Simulation summary

Task: estimate the DFT-PBEsol result for spinel CdGa2O4 (space group #227) ((001) in-plane biaxial strain of +1%).
Answer: E_strain 0.808 meV per atom and half-trace of the in-plane stress tensor (compression negative) 1.330 GPa

Task: estimate the SevenNet-0 (machine-learned potential) result for HfTaMoSi6 (space group #3) ((100) in-plane biaxial strain of +1.2%).
Answer: E_strain 3.226 meV per atom and half-trace of the in-plane stress tensor (compression negative) 2.883 GPa

Task: estimate the DFT-r2SCAN result for TiMo3CN3 (space group #156) ((11-20) in-plane biaxial strain of -2.25%) (remark: doubtful).
Answer: E_strain 24.11 meV per atom

Q: What does PET-OMAD-S (machine-learned potential) give for In2Al2AsSb3 (space group Pmm2) (-1.6% biaxial strain in the (100) plane)?
A: The E_strain is 4.718 meV per atom and the half-trace of the in-plane stress tensor (compression negative) is -1.559 GPa.

Task: estimate the DFT-r2SCAN result for V12AlSn3 (space group #47) ((100) in-plane biaxial strain of +2.25%) (remark: doubtful).
Answer: E_strain 8.619 meV per atom

Q: What does DFT-r2SCAN give for tetragonal CaTiO3 perovskite ((001) in-plane biaxial strain of +1.2%)?
A: The E_strain is 2.962 meV per atom and the half-trace of the in-plane stress tensor (compression negative) is 3.812 GPa.

Q: What does SevenNet-0 (machine-learned potential) give for ordered GeZr0.5Ti0.5O3 (space group #160) ([0001] axis strained by +2.4%, remaining dimensions unchanged)?
A: The E_strain is 2.455 meV per atom and the axial stress under uniaxial loading (tensile positive) is 2.292 GPa.

Task: estimate the MACE-MPA-0 (machine-learned potential) result for VFe3N (space group P4/mmm) (-0.5% biaxial strain in the (110) plane).
Answer: E_strain 0.715 meV per atom and half-trace of the in-plane stress tensor (compression negative) -2.120 GPa

Q: What does DFT-PBE give for TaCo3 (space group #166) ([0001] axis strained by +4.5%, remaining dimensions unchanged) (remark: doubtful)?
A: The E_strain is 31.16 meV per atom.

Task: estimate the SevenNet-l3i5+D3(BJ) (machine-learned potential) result for Zr2FeSe2S2 (space group Cm) (-1% biaxial strain in the (001) plane).
Answer: E_strain 1.637 meV per atom and half-trace of the in-plane stress tensor (compression negative) -1.317 GPa

Task: estimate the MACE-MPA-0 (machine-learned potential) result for YIn3N4 (space group #65) ((100) in-plane biaxial strain of -0.75%).
Answer: E_strain 1.516 meV per atom and half-trace of the in-plane stress tensor (compression negative) -2.434 GPa

Task: estimate the PET-MAD-S 1.6 (machine-learned potential) result for Mg3B2O6 (space group #58) (biaxially strained by +1.5% in the (010) plane, cell otherwise fixed).
Answer: E_strain 4.458 meV per atom and half-trace of the in-plane stress tensor (compression negative) 4.962 GPa

Q: What does PET-OMat-S (machine-learned potential) give for TiTaGeSi3 (space group #21) (biaxially strained by -4.5% in the (010) plane, cell otherwise fixed)?
A: The E_strain is 94.24 meV per atom and the half-trace of the in-plane stress tensor (compression negative) is -25.26 GPa.

Task: estimate the PBE+D3(BJ) result for Hg3S2Se (space group #5) ((001) in-plane biaxial strain of +1%).
Answer: E_strain 0.460 meV per atom and half-trace of the in-plane stress tensor (compression negative) 0.327 GPa

Task: estimate the MACE-MPA-0 (machine-learned potential) result for ordered LiTa0.5Nb0.5O3 (space group #148) ([11-20] axis strained by +1%, remaining dimensions unchanged).
Answer: E_strain 0.905 meV per atom and axial stress under uniaxial loading (tensile positive) 2.616 GPa

Task: estimate the MACE-MPA-0 (machine-learned potential) result for CoNi2Cu (space group #10) ([010] axis strained by -2.4%, remaining dimensions unchanged).
Answer: E_strain 7.507 meV per atom and axial stress under uniaxial loading (tensile positive) -9.361 GPa